DFT results

Q: What does PBEsol give for Be3CdO4 (space group Pm) (on the lattice of Be3ZnO4)?
A: The mean NN distance is 1.647 Å and the avg. NN distance at the Cd site (4 neighbors) is 2.040 Å.

Q: What does PBEsol give for YAl3O6 (space group R3) (on the lattice of InAl3O6)?
A: The mean NN distance is 1.895 Å and the avg. NN distance at the Y site (6 neighbors) is 2.283 Å.

Task: estimate the PBEsol result for a sheet of Al2SeS.
Answer: mean NN distance 2.380 Å, vertical height h between the lowest and highest atoms 4.830 Å, unit-cell edge length a 3.628 Å and avg. NN distance at the Al site (4 neighbors) 2.429 Å

Task: estimate the PBE result for a 2D sheet of BiSbSe2Te (+3% biaxial strain in its plane).
Answer: mean NN distance 2.951 Å, vertical height h between the lowest and highest atoms 7.019 Å, shortest bond length from Bi to its first coordination sphere 2.910 Å and maximum distance from Bi to its first-shell neighbors 3.282 Å

Q: What does rev-vdW-DF2 give for ordered ZnS0.5Se0.5 (space group Amm2, No. 38) (on the lattice of Sn2SSe)?
A: The mean NN distance is 2.340 Å and the mean first-shell distance ⟨R⟩ for the Zn site is 2.765 Å.

Q: What does PBE give for Co3NiSi8 (cobalt nickel silicide) (space group Cmmm, No. 65) (+2% biaxial strain in the (010) plane, other dimensions held)?
A: The mean NN distance is 2.343 Å, the shortest bond length from Si to its first coordination sphere is 2.338 Å and the maximum distance from Si to its first-shell neighbors is 2.387 Å.

Task: estimate the PBE result for a sheet of SnS2 (on the lattice of PtS2).
Answer: mean NN distance 2.563 Å, vertical height h between the lowest and highest atoms 3.044 Å and avg. NN distance at the Sn site (6 neighbors) 2.563 Å

Q: What does r2SCAN give for Mg4PbP2Sb2 (space group P4/mmm, No. 123) (on the lattice of Mg4PbP2As2)?
A: The mean NN distance is 2.607 Å and the mean first-shell distance ⟨R⟩ for the Sb site is 2.943 Å.

Q: What does PBE give for W2SiN (space group P4/mmm) (on the lattice of Nb2SiN)?
A: The mean NN distance is 2.398 Å and the avg. NN distance at the W site (6 neighbors) is 2.410 Å.

Task: estimate the PBE result for orthorhombic TiNiSi (space group Pnma) (+3% uniaxial strain along [010], other dimensions held).
Answer: mean NN distance 2.433 Å, shortest bond length from Si to its first coordination sphere 2.341 Å and maximum distance from Si to its first-shell neighbors 2.679 Å

Q: What does PBE+D3(BJ) give for AgInCl4 (silver indium chloride) (space group C2/m, No. 12) (+1.5% biaxial strain in the (100) plane, other dimensions held)?
A: The mean NN distance is 2.570 Å, the shortest bond length from In to its first coordination sphere is 2.482 Å and the maximum distance from In to its first-shell neighbors is 2.617 Å.

Task: estimate the PBEsol result for ordered LiTa0.5Nb0.5O3 (space group R3, No. 146) (-2.25% biaxial strain in the (11-20) plane, other dimensions held).
Answer: mean NN distance 1.912 Å, shortest bond length from Nb to its first coordination sphere 1.887 Å and maximum distance from Nb to its first-shell neighbors 2.074 Å

Task: estimate the PBE result for CuGaAsBr (space group I212121, No. 24) (+1.12% shear strain between [100] and [010]).
Answer: mean NN distance 2.436 Å, shortest bond length from As to its first coordination sphere 2.350 Å and maximum distance from As to its first-shell neighbors 2.430 Å

Q: What does PBEsol give for a 2D sheet of NbWS2Se2 (-1.5% biaxial strain in its plane)?
A: The mean NN distance is 2.444 Å, the vertical height h between the lowest and highest atoms is 3.288 Å, the shortest bond length from W to its first coordination sphere is 2.389 Å and the maximum distance from W to its first-shell neighbors is 2.531 Å.

Q: What does PBE give for ordered Mg0.5Zn0.5O (space group P3m1, No. 156) (+3.6% biaxial strain in the (0001) plane, other dimensions held)?
A: The mean NN distance is 2.044 Å, the shortest bond length from Zn to its first coordination sphere is 2.042 Å and the maximum distance from Zn to its first-shell neighbors is 2.059 Å.

Q: What does PBE give for TiO2 (titanium oxide) (space group P3221, No. 154) (on the lattice of GeO2) (remark: doubtful)?
A: The mean NN distance is 1.813 Å and the avg. NN distance at the Ti site (4 neighbors) is 1.817 Å.

Q: What does PBE give for TcN (technetium nitride) (space group P63/mmc, No. 194) (+2.4% biaxial strain in the (0001) plane, other dimensions held)?
A: The mean NN distance is 2.182 Å, the shortest bond length from Tc to its first coordination sphere is 2.182 Å and the maximum distance from Tc to its first-shell neighbors is 2.182 Å.

Q: What does PBEsol give for TiCuSn (space group P63mc) (+1.5% shear strain between [1-100] and [11-20])?
A: The mean NN distance is 2.616 Å, the shortest bond length from Sn to its first coordination sphere is 2.521 Å and the maximum distance from Sn to its first-shell neighbors is 3.217 Å.

Task: estimate the PBEsol result for La3Sc2N5 (lanthanum scandium nitride) (space group C2/m, No. 12) (+1.5% biaxial strain in the (001) plane, other dimensions held).
Answer: mean NN distance 2.343 Å, shortest bond length from Sc to its first coordination sphere 2.187 Å and maximum distance from Sc to its first-shell neighbors 2.658 Å

Task: estimate the PBEsol result for w-InN (-2.25% biaxial strain in the (0001) plane, other dimensions held).
Answer: mean NN distance 2.119 Å, shortest bond length from N to its first coordination sphere 2.119 Å and maximum distance from N to its first-shell neighbors 2.130 Å

Task: estimate the PBEsol result for Pb5SnS4Se2 (space group P1, No. 1) (+1% biaxial strain in the (001) plane, other dimensions held).
Answer: mean NN distance 2.915 Å

Q: What does PBEsol give for KLaIrO4 (potassium lanthanum iridium oxide) (space group I4mm, No. 107) (+1.5% biaxial strain in the (110) plane, other dimensions held)?
A: The mean NN distance is 2.130 Å, the shortest bond length from Ir to its first coordination sphere is 1.989 Å and the maximum distance from Ir to its first-shell neighbors is 2.079 Å.

Q: What does PBEsol give for MgPbBi2 intermetallic (space group P4/mmm, No. 123) (+2.4% biaxial strain in the (001) plane, other dimensions held)?
A: The mean NN distance is 3.298 Å, the shortest bond length from Pb to its first coordination sphere is 3.470 Å and the maximum distance from Pb to its first-shell neighbors is 3.485 Å.

Task: estimate the PBEsol result for a 2D sheet of Tl4O3 (thallium oxide) (-1% biaxial strain in its plane).
Answer: mean NN distance 2.357 Å, vertical height h between the lowest and highest atoms 7.522 Å, shortest bond length from O to its first coordination sphere 2.247 Å and maximum distance from O to its first-shell neighbors 2.789 Å